First-principles data

## reaction NiCp(NO)* → Ni(Cp)* + NO* on Ni-terminated δ-Ni2Si(100) (axes b < a < c)
rev-vdW-DF2 results
stretched Ni-N bond length in the TS geometry (bond breaking): 3.31 Å
magnitude of the imaginary frequency at the transition state in the rigid-slab approximation: 115 cm⁻¹
net Bader charge of the adsorbate at the transition state: -0.68 e
zero-point vibrational energy correction to the forward reaction barrier: -0.05 eV

## Ni(CH3NC(CH3)NCH2)* → Ni* + CH3NC(CH3)NCH2* on Ni/Si-terminated NiSi(111)
rev-vdW-DF2 results
remark: the saddle has no imaginary mode on a rigid slab
stretched Ni-N bond length in the TS geometry (bond breaking): 3.02 Å
net Bader charge of the adsorbate at the transition state: -1.95 e
zero-point vibrational energy correction to the forward reaction barrier: 0.00 eV

## the reaction Ni(Me-amd)2* + H* → Ni(Me-amd)* + HMe-amd* on Si-terminated NiSi2(111), HMe-amd: N,N'-dimethylacetamidine, Me-amd: N,N'-dimethylacetamidinate
rev-vdW-DF2 results
remark: the saddle is only one stage's, and another may be higher; DFT didn't follow the whole path
stretched Ni-N bond length in the TS geometry (bond breaking): 1.93 Å
r(N···H) of the newly forming bond in the transition structure: 1.51 Å
magnitude of the imaginary frequency at the transition state in the rigid-slab approximation: 957 cm⁻¹
net Bader charge of the adsorbate at the transition state: -1.38 e
zero-point vibrational energy correction to the forward reaction barrier: -0.07 eV